Compound  Case  Functional  Remark  Reaction energy of the ligand's uptake [eV]
β-Ga2O3(010) slab with a fluorinated surface holding 11.6 F per nm²  reaction Ga(HCOO)2* + F* + HCOOH(g) → Ga(HCOO)3* + HF(g) at a top Ga atom (originally bonded to 3 F and 2 O), periodic surface cell, 1.37 nm² in area  ωB97M-V//r2SCAN+rVV10  not checked against measurements; a state may be metastable; the surface is metastable, as it has a lower form  0.10
five-coordinate site of α-AlF3(01-12)  reaction Al* + F* + Sn(acac)2(g) → Al(acac)* + SnF(acac)(g) at a top Al atom (originally bonded to 5 F), periodic surface cell, 1.92 nm² in area  rev-vdW-DF2//r2SCAN+rVV10  not checked against measurements  -1.29
α-Al2O3(0001) slab with a fluorinated surface holding 15.3 F per nm²  reaction Al(dmae)* + F* + Hdmae(g) → Al(dmae)2* + HF(g) (dmae = 2-dimethylaminoethoxide) at a top Al atom (originally bonded to 3 O and 3 F), periodic surface cell, 1.37 nm² in area  RPBE//r2SCAN+rVV10  not checked against measurements; a state may be metastable  1.43
HfF4 in amorphous form  reaction HfBr* + F* + SiBr4(g) → HfBr2* + SiFBr3(g) at a top Hf atom (originally bonded to 6 F), periodic surface cell, 1.39 nm² in area  RPBE//r2SCAN+rVV10  not checked against measurements; one site of one small amorphous model  0.05
(100) surface of β-ZrF4  reaction Zr(NMe2)* + F* + Ga(NMe2)3(g) → Zr(NMe2)2* + GaF(NMe2)2(g) at a top Zr atom (originally bonded to 6 F), periodic surface cell, 1.54 nm² in area  rev-vdW-DF2//r2SCAN+rVV10  not checked against measurements; a state may be metastable  0.41
amorphous HfO2 with 6.7 F per nm²  reaction Hf* + CO(g) → Hf(CO)* at a top Hf atom (originally bonded to 5 F and 1 O), 1.19 nm² cell  r2SCAN+rVV10  not checked against measurements; a state may be metastable; one patch of a glass that a learned potential made; the surface is metastable, as it has a lower form  -0.42